DFT results

Q: What does r2SCAN give for a sheet of La2SeSTe4 (Amm2) (1 layer) (remark: doubtful: the differences between the cells may be largely numerical noise or rounding)?
A: The work function is 4.97 eV.

Task: estimate the PBEsol result for the (110) Ba2EuReO6 surface (Fm-3m) (film 6.0 angstroms in thickness) (remark: not the ground state).
Answer: work function 2.55 eV